First-principles data

[HSE06 hybrid DFT] wurtzite BeSe (#186): calculated Eg = 4.2 eV; vs measured: BeSe (F-43m): band gap = 4.2 eV
[LAK] CdPbO₃(101̄1) (#148), 9.3 Å thin film: calculated Eg = 0.7 eV